{"formula": "GeSiO4", "sg": "Cmmm", "xc": "LDA+U", "remark": "without LO-TO splitting", "highest zone-center phonon [cm⁻¹]": 894}